Calculated properties

Calculations on a substitutional tungsten impurity at the scandium site (W_Sc) in CuGa2Sc [#123] (1 out of 8) with TM (remark: doubtful: it includes the strain energy of another functional's geometry) yield a substitution energy E_sub of 1.47 eV. Calculations on a substitutional silver impurity at the palladium site (Ag_Pd) in Pd2Pt9Sb [#123] (1 out of 8) with PET-MAD-S 1.6 (machine-learned potential) yield a substitution energy E_sub of 0.11 eV. Calculations on Sn substituting for Zr in Zr2Ti2VN5 [R-3m] (1 in 8) with HSE06 hybrid DFT (remark: doubtful: the cell isn't fully relaxed) yield a substitution energy E_sub of 6.30 eV. Calculations on Mg substituting for In in LaNi2In [Pmma] (1 in 8) with GGA-PBEsol yield a substitution energy E_sub of 0.53 eV. With GGA-PBEsol, we obtain for a substitutional tin impurity at the platinum site (Sn_Pt) in Cu3Au-type Pt3Ti (1 out of 24) a substitution energy E_sub of 1.93 eV. Calculations on a substitutional zirconium impurity at the uranium site (Zr_U) in C2FeU [#129] (1 out of 8) with HSE06 hybrid DFT (remark: doubtful: it includes the strain energy of another functional's geometry) yield a substitution energy E_sub of -0.31 eV. Calculations on a substitutional aluminum impurity at the gallium site (Al_Ga) (site 1 of 3) in Ba2Ga4Pd3Sn [#21] (1 out of 12) with PET-OMAD-S (machine-learned potential) yield a substitution energy E_sub of -0.03 eV. Calculations on a substitutional arsenic impurity at the magnesium site (As_Mg) (4-fold site) in low-pressure magnesium boron nitride (1 out of 18) with SevenNet-0 (machine-learned potential) yield a substitution energy E_sub of 2.69 eV. Calculations on a substitutional antimony impurity at the selenium site (Sb_Se) (site 3 of 4) in Cd5S2Se4Zn [#8] (1 out of 12) with GGA-PBEsol yield a substitution energy E_sub of 2.34 eV. Calculations on a substitutional lead impurity at the indium site (Pb_In) in Ag2AuIn [#123] (1 out of 8) with HSE06 hybrid DFT yield a substitution energy E_sub of 0.65 eV. Calculations on a substitutional platinum impurity at the nickel site (Pt_Ni) in Hf4NiSi [#97] (1 out of 4) with r2SCAN meta-GGA yield a substitution energy E_sub of -1.36 eV. Calculations on a substitutional sulfur impurity at the tellurium site (S_Te) (5-fold site) in a sheet of GeSnTe2 (1 out of 18) with GGA-PBEsol yield a substitution energy E_sub of -0.54 eV. With HSE06 hybrid DFT, we obtain for a substitutional magnesium impurity at the ruthenium site (Mg_Ru) (site 1 of 3) in Ge3Ru2 [#116] (1 out of 16) (remark: doubtful: it includes the strain energy of another functional's geometry) a substitution energy E_sub of 3.69 eV. Calculations on a substitutional iodine impurity at the sulfur site (I_S) (site 1 of 2) in CS3Y4 [#139] (1 out of 12) with GGA-PBEsol yield a substitution energy E_sub of 3.23 eV. Calculations on Pt substituting for Cd in zinc-blende CdTe [F-43m] (1 in 16) with r2SCAN meta-GGA (remark: doubtful) yield a substitution energy E_sub of 2.19 eV. With r2SCAN+rVV10, we obtain for a substitutional tellurium impurity at the selenium site (Te_Se) (site 5 of 5) in Ge4SSe7Sn4 [#6] (1 out of 14) a substitution energy E_sub of 0.44 eV.